First-principles data

1. Au1 Pd2 W1 (P4/mmm, no. 123): DFT (r2SCAN) atomic volume 15.6 A^3/atom
2. F2 O4 V3 (P1̄, no. 2): r2SCAN+U atomic volume 10.7 A^3/atom